DFT results

Q: What does r²SCAN+rVV10 give for BiSb₃As₄Se₄ (Cm, no. 8)?
A: The calculated electronic band gap is 0.0 eV.